Compound & Symmetry & System & Method & Result \\
\hline
Mg2AgO6I & R3 & neutral Ag vacancy, 40-atom cell & HSE06 & calculated largest eigenvalue gap in the neighborhood of the Fermi level 2.239 eV; calculated electronic gap between occupied and empty levels 0.000 eV; net spin magnetic moment per cell 1 Bohr magnetons; largest local spin magnetic moment μ_spin 0.169 Bohr magnetons \\
Ti6CN2 & P42/mnm & (001) surface, 9.1 Å film & r2SCAN+D3(BJ)-ATM & N(E) within ~0.2 eV of E_F 0.798 states/eV per atom \\
rhombohedral Al2GaSc2N5 & R-3m & Sn_Ga, 1 out of 4 & r2SCAN+D3(BJ) & substitutional energy 2.21 eV \\
(11-20) rhombohedral AgTi3Te6 surface & R-3 & 6.6 Å thick film & N12 & E_vac − E_F 4.50 eV \\